| Crystal | Space group | Case | Theory | Remark | Full width at half maximum of the emission band at 0 K for electron capture at charge 0 [eV] |
|---|---|---|---|---|---|
| monoclinic HfO$_{2}$ | P2$_{1}$/c | N interstitial, net spin moment: 1 μB for charge 0, 0 μB for charge -1 | HISS | such values missed their lab check | 0.54 |